First-principles data

A substitutional molybdenum impurity at the silicon site (Mo_Si) in α-Ti3C2Si (1 in 8) was studied in HISS, where its density of states within about 0.4 eV of the Fermi level equals 0.267 states/eV per atom.